HfSSe [P3m1] was studied in PBE+D3(BJ), where its volume equals 22.9 Å³ per atom.